{"compound": "interstitial H in amorphous In-Ga-O with an In/Ga atomic ratio of 1/2", "system": "180-atom cell, configuration 6", "method": "DD-PBE0 + transition-state theory with r²SCAN prefactors", "remark": "a learned potential made the glass; the activation energy is too high, to judge by measurements", "Arrhenius pre-exponential of the diffusivity as log10(D0 in cm²/s), q = +1, T = 100–400 °C": -2.0}
{"compound": "O-vacancy defect in amorphous InGaZnO4", "system": "168-atom cell, configuration 8", "method": "HSE06 + transition-state theory with r²SCAN prefactors", "remark": "a learned potential made the glass; not checked against measurements; corrected for the glass's own relaxation; a lower path may be missing", "Arrhenius pre-exponential of the diffusivity as log10(D0 in cm²/s), q = +2, T = 100–400 °C": -1.9}